{"compound": "theta-Al2O3", "system": "H interstitial defect next to an O monovacancy, charge +1, at a 3-fold site of O, Cs symmetry", "method": "RPBE at r2SCAN's lattice", "remark": "the H fills the vacancy", "bond length H-Al (the shortest at the defect) [Å]": 1.707}